First-principles data

PBE predicts that orthorhombic Hg2Si2Sr (Imm2) has a distance from Si to its farthest first-shell neighbor of 2.767 Å.
rVV10 predicts that monoclinic Se3SiZn (Cm) (under 1.5 GPa pressure) has a distance from Si to its farthest first-shell neighbor of 2.529 Å and a dilatation ΔV/V of -5.207 %.
PBEsol gives orthorhombic Si2TiZr (Pmc2_1) ((001) plane strained biaxially by +1.2%) a distance from Si to its farthest first-shell neighbor of 2.855 Å and a lattice strain Δd/d0 of the (001) planes of -0.990 %.
PBEsol gives orthorhombic Si4TiV (Amm2) ((010) plane strained biaxially by -1.2%) a distance from Si to its farthest first-shell neighbor of 3.035 Å and a lattice strain Δd/d0 of the (010) planes of 0.981 %.
r2SCAN predicts that Mg4HfSiO8 (C2/m) (at 12 GPa) has a distance from Si to its farthest first-shell neighbor of 1.851 Å and a dilatation ΔV/V of -6.248 %.
PBEsol predicts that orthorhombic Si4Ti3V (Pmmm) has a distance from Si to its farthest first-shell neighbor of 2.839 Å.
PBE gives monoclinic GePdPtSi (Pm) ((100) plane strained biaxially by -1.5%) a distance from Si to its farthest first-shell neighbor of 2.973 Å and a lattice strain Δd/d0 of the (100) planes of 1.667 %.
PBEsol predicts that orthorhombic PtSi2Zr (Pmn2_1) ((001) plane strained biaxially by -1.2%) has a distance from Si to its farthest first-shell neighbor of 2.900 Å and a lattice strain Δd/d0 of the (001) planes of 1.266 %.
rVV10 gives monoclinic CGeSi2 (Cm) ((001) plane strained biaxially by -1%) a distance from Si to its farthest first-shell neighbor of 2.505 Å and a lattice strain Δd/d0 of the (001) planes of 3.030 %.
PBEsol predicts that orthorhombic CoCuSi2 (Pmc2_1) ((001) plane strained biaxially by +1%) has a distance from Si to its farthest first-shell neighbor of 2.642 Å and a lattice strain Δd/d0 of the (001) planes of -0.906 %.
PBEsol predicts that LaYRu6Si4 (Pmmm) has a distance from Si to its farthest first-shell neighbor of 2.424 Å.
PBE predicts that orthorhombic MoSi6W2 (C222) (ε_[100] = +1.6%, uniaxial) has a distance from Si to its farthest first-shell neighbor of 2.725 Å and a mean lateral strain ε_lat of -0.293 %.